First-principles data

tetragonal InHg2CuSe4 (space group I-4), (001) biaxial strain, ε = +1%; vdW-DF-C09; strain-induced change in total energy: 0.186 meV/atom; average in-plane normal stress (+ tensile, − compressive): 0.371 GPa
orthorhombic Mo4Nb3Ta (space group Pmmm); DFT (PBEsol); volume per atom: 16.3 Å^3/atom
tetragonal CuAuY2 (space group P4/mmm); r2SCAN meta-GGA; volume per atom: 22.0 Å^3/atom
tetragonal Al3Pt2 (space group I4/mmm), keeping the Ru2Al3 lattice; MS2; electronic density of states near the Fermi level (within about 0.2 eV): 0.219 states/eV per atom